First-principles data

Within HSE06, the (001) AgBiSr surface (P4/nmm) (t$_{film}$ = 7.5 Å) is found to have a CBM depth below vacuum of 2.27 eV.
Within r2SCAN, chlorine at the sulfur position (Cl$_{\mathrm{S}}$) in S$_{2}$Te$_{3}$Y$_{6}$Zn (C2/m) (1-in-6 replacement) is found to have an energy of substitution of 1.51 eV.